Calculated properties

PET-OMat-S (machine-learned potential) run on Ru3TaGe2 in P4/mmm, no. 123, +1.6% uniaxial strain along [001], other dimensions held (remark: without LO-TO splitting) finished: highest optical phonon frequency at Γ = 242 cm⁻¹
DFT-LDA run on NiPtFe in I4mm, no. 107 finished: mean density of states in a window of roughly ±0.2 eV centred on E_F = 0.946 states/eV per atom, Fermi-surface average of v_F = 3.516 10⁵ m/s, spin polarisation of the electronic states near the Fermi level = -27.51 %, largest atomic spin magnetic moment = 2.586 μB
HSE run on Cd3In2GaP3Se3 in Cm, -0.8% biaxial strain in the (010) plane finished: calculated minimum direct band gap = 1.432 eV, strain-induced change in total energy = 1.227 meV per atom, mean biaxial stress (tension positive) = -0.943 GPa
GGA-PBEsol run on NbScO4 in C2/m, no. 12, +1.6% biaxial strain in the (001) plane finished: strain-induced change in total energy = 7.334 meV per atom, mean biaxial stress (tension positive) = 5.242 GPa
MACE-MPA-0+D3(BJ) (machine-learned potential) run on ordered ZnGePSb0.5As0.5 in P1, no. 1, +0.8% biaxial strain in the (001) plane finished: lowest Γ-point phonon frequency excluding acoustic modes (imaginary reported as negative) = 67.58 cm⁻¹
HSE run on BiLi2Na in Immm, no. 71 finished: atomic volume = 20.9 A^3/atom
GGA-PBEsol run on ordered Mg0.5Hg0.5PbTe2 in P2/m, no. 10 finished: formation enthalpy = -0.38 eV per atom
MS2 run on CaNaSeCl in R3m, no. 160 finished: atomic volume = 25.4 A^3/atom
PET-OMat-S (machine-learned potential) run on Ga2InSe2 in R3m, no. 160 finished: polycrystalline shear modulus in the Voigt-Reuss-Hill approximation = 20.35 GPa, Young's modulus E in the Hill approximation = 52.24 GPa, Poisson's ratio ν_H in the Hill approximation = 0.283, longitudinal wave speed c_L in a polycrystal = 3.441 km/s, S-wave velocity of the polycrystalline material = 1.891 km/s, θ_D from elastic constants = 217.4 K
r²SCAN run on Mo4TiTa in P-3m1, no. 164 finished: mean density of states in a window of roughly ±0.2 eV centred on E_F = 0.750 states/eV per atom, directionally averaged bare plasma frequency = 6.373 eV, Drude ħω_p (ab-plane component) = 6.342 eV, Drude plasma energy ħω_p along the c axis = 6.435 eV, direction-averaged resistivity scaling figure of merit (ρ_0λ) = 7.578 10⁻¹⁶ Ω m², (ρλ)_ab = 7.694 10⁻¹⁶ Ω m²
GGA-PBEsol run on KNaBa2Br6 in R3, -0.75% biaxial strain in the (0001) plane (remark: without LO-TO splitting) finished: highest optical phonon frequency at Γ = 137 cm⁻¹
GGA-PBEsol run on SrRaSe2 in R-3m, no. 166 finished: elastic stiffness c33 = 65.41 GPa, elastic stiffness c44 = 32.71 GPa, Poisson's ratio ν_H in the Hill approximation = 0.257, longitudinal wave speed c_L in a polycrystal = 3.537 km/s, S-wave velocity of the polycrystalline material = 2.022 km/s, θ_D from elastic constants = 206.7 K